Simulation summary

Within SevenNet-l3i5 (machine-learned potential), L12 CrNi₃ (space group Pm-3m, #221) (under uniaxial strain of +2% in the [001] direction, other dimensions fixed) is found to have a min. optical phonon freq. at Γ (imag. as negative) of 151.3 cm-1.